Computed values

Crystal; Symmetry; Theory; Result
RbGeSbI6; No. 149; SevenNet-0 (machine-learned potential); "elastic stiffness coefficient c44 3.35 GPa; Poisson's ratio ν_H in the Hill approximation 0.320; longitudinal sound velocity v_l (polycrystalline) 1.666 km s⁻¹; polycrystalline transverse sound velocity 0.858 km s⁻¹; Debye temperature from elastic constants 77.82 K"
RuPt2; P-3m1; PET-OMAD-S (machine-learned potential); "elastic stiffness coefficient c44 102.7 GPa; Poisson's ratio ν_H in the Hill approximation 0.326; longitudinal sound velocity v_l (polycrystalline) 4.784 km s⁻¹; polycrystalline transverse sound velocity 2.429 km s⁻¹; Debye temperature from elastic constants 333.0 K"
Al2GaN3; P-3m1; PET-OMAD-S (machine-learned potential); "elastic stiffness coefficient c44 147.5 GPa; Poisson's ratio ν_H in the Hill approximation 0.227; longitudinal sound velocity v_l (polycrystalline) 9.743 km s⁻¹; polycrystalline transverse sound velocity 5.793 km s⁻¹; Debye temperature from elastic constants 929.6 K"
In2CuAsS2; No. 119; vdW-DF2; "elastic stiffness coefficient c44 26.84 GPa; Poisson's ratio ν_H in the Hill approximation 0.306; longitudinal sound velocity v_l (polycrystalline) 4.002 km s⁻¹; polycrystalline transverse sound velocity 2.117 km s⁻¹; Debye temperature from elastic constants 236.1 K"
In2CaSe4; No. 97; PET-OMAD-S (machine-learned potential); "elastic stiffness coefficient c44 16.24 GPa; Poisson's ratio ν_H in the Hill approximation 0.296; longitudinal sound velocity v_l (polycrystalline) 3.262 km s⁻¹; polycrystalline transverse sound velocity 1.755 km s⁻¹; Debye temperature from elastic constants 195.2 K"
Ga2CdGeO6; No. 164; rVV10; "elastic stiffness coefficient c44 30.08 GPa; Poisson's ratio ν_H in the Hill approximation 0.309"
Na6OTe2; No. 164; SevenNet-l3i5 (machine-learned potential); "elastic stiffness coefficient c44 14.98 GPa; Poisson's ratio ν_H in the Hill approximation 0.252; longitudinal sound velocity v_l (polycrystalline) 3.723 km s⁻¹; polycrystalline transverse sound velocity 2.144 km s⁻¹; Debye temperature from elastic constants 246.1 K"
DyKTe2; No. 166; SevenNet-l3i5 (machine-learned potential); "elastic stiffness coefficient c44 13.85 GPa; Poisson's ratio ν_H in the Hill approximation 0.280; longitudinal sound velocity v_l (polycrystalline) 2.957 km s⁻¹; polycrystalline transverse sound velocity 1.634 km s⁻¹; Debye temperature from elastic constants 163.8 K"